Calculated properties

According to OFR2, rhombohedral AlGa4PSb4 (11-20) (R3m) (8.5 Å film) has a calculated band-gap energy of 0.89 eV.
At the r²SCAN level, a Vac_O⁰ center (site 2 of 4) in monoclinic V2Al2O7 (C2/c) (44-atom cell, from the pure elements) (remark: doubtful: it includes the strain energy of another functional's geometry) shows a formation energy of 6.64 eV.
According to r²SCAN, a Zn_Au center in rhombohedral AuCs5As2 (R-3m) (1 in 4) (remark: doubtful) has a substitutional energy of 1.13 eV.
At the HSE06 level, tetragonal Pb2SeTe (110) (I41/amd) (8.9 Å film) shows a surface energy γ of 0.21 J/m^2.
At the HSE06 level, rhombohedral Pt3Ca4 (0001) (R-3m) (7.9 Å film) shows a DOS within ~0.2 eV of E_F of 0.248 states/eV per atom.
According to r²SCAN, a Hf_V⁰ center in rhombohedral RhV3Hf2 (R-3m) (24-atom cell, from the pure elements) has a formation energy of 0.79 eV.
At the LDA level, a 2D sheet of triclinic indium sesquitelluride (In2Te3) (P1) (1 layer) (remark: doubtful: it includes the strain energy of another functional's geometry) shows an enthalpy of formation of -0.13 eV per atom.
At the PBEsol level, orthorhombic AlRu4Ti2Hf (Pmmm) shows an enthalpy of formation of -0.73 eV per atom.
According to r²SCAN, trigonal NiCa2C2 (010) (P-3m1) (8.9 Å film) has a calculated band-gap energy of 0.00 eV.
At the LDA level, a V_O⁰ center (site 1 of 3) in monoclinic Bi2RuCaO8 (P2/m) (24-atom cell, from the pure elements) (remark: doubtful: it includes the strain energy of another functional's geometry) shows a formation energy of 1.11 eV.
At the LAK level, a Se_i⁰ center in tetragonal NaCsSe (P4/nmm) (24-atom cell) shows a calculated largest energy gap near the Fermi level of 2.739 eV and a calculated gap between the highest occupied and lowest unoccupied levels of 2.739 eV.
According to SevenNet-0 (machine-learned potential), the (110) surface of ScPt2Si (Cmcm) (10.3 Å film) has a surface energy γ of 1.27 J/m^2.
At the HSE12 level, a Ni_Pd center (site 1 of 2) in cubic AlPd4 (P213) (6.25% Ni) shows a DOS within ~0.4 eV of E_F of 0.300 states/eV per atom.
According to r²SCAN, trigonal Al3AgTi2 (P3m1) has an enthalpy of formation of -0.10 eV per atom.
According to AM05, a W_As center in KDP-type H6AsNO4 (1 in 4) (remark: doubtful: it includes the strain energy of another functional's geometry) has a substitutional energy of -1.92 eV.
At the r²SCAN level, hexagonal Pt5Co (10-10) (P-62m) (4.1 Å film) shows a magnetic moment of 0.84 μB/atom.
According to PBEsol, a V_B⁰ center (site 1 of 3) in orthorhombic Mo2WTi3B4 (Amm2) (30-atom cell) has a DOS within ~0.4 eV of E_F of 0.444 states/eV per atom.
According to HISS, orthorhombic Zr2BN (001) (Cmcm) (12.7 Å film) has a DOS within ~0.2 eV of E_F of 0.267 states/eV per atom.
According to sX-LDA, the (100) surface of RbNaS (P4/nmm) (9.3 Å film) has a VBM depth below vacuum of 3.99 eV.
At the r²SCAN+SOC level, hexagonal In5Sr (P6/mmm) shows an enthalpy of formation of -0.31 eV per atom.
At the r²SCAN level, tetragonal Ni4MgCa2Sb3 (P-4m2) shows a DOS within ~0.4 eV of E_F of 0.537 states/eV per atom.
According to PBEsol, triclinic In2Ag13 (P-1) has a lowest q = 0 optical phonon frequency ν_opt (minus sign if imaginary) of 53.53 1/cm.
At the PBEsol level, a V_Pb⁰ center in orthorhombic CdPb2Te3 (Immm) (30-atom cell, from the pure elements) shows a formation energy of 1.56 eV.
According to r²SCAN, tetragonal LaGe2NbO8 (I-4) has a unit-cell edge length a of 4.930 angstrom and a unit-cell parameter c of 11.21 angstrom.